DFT results

## Bi3SbSe2Te4 (space group Pm)
r²SCAN0 results
remark: doubtful: it includes the strain energy of another functional's geometry
energy of mixing from Sb2SeTe2 and Bi2SeTe2 in the R-3m structure: 0.781 meV/atom